DFT results

Formula  Space group  Case  Functional  Result
wurtzite gallium(III) nitride  P63mc  biaxial ε∥ = +3%, (10-10) plane  PET-MAD-S 1.6 (machine-learned potential)  strain-induced change in total energy 24.12 meV atom⁻¹; average in-plane stress (tensile positive) 10.82 GPa
ScIn2AlN4  Cmmm  -3% [001] uniaxial strain  r2SCAN  strain-induced change in total energy 11.64 meV atom⁻¹; uniaxial stress (tension positive) -11.03 GPa